DFT results

According to HSE06 ΔSCF on r2SCAN+rVV10 geometries, a surface Hf atom (bonded to 6 O and H, and to C of the adsorbate; 1.8 Å below the adsorbate-free surface's top heavy atom) beside intact adsorbed BMe3 on monoclinic HfO2(-111) hydroxylated to 2.3 bridged and 2.3 terminal OH groups/nm² (0.76 nm⁻² coverage) (remark: its lab check passed, but had no case like this; its calibration, in a metal, may not carry over; less sure for a transition metal in a compound) has a Hf 4f7/2 core ionization energy (relative to the vacuum level of the surface with no adsorbate, calibrated using one experimental peak) of 21.51 eV.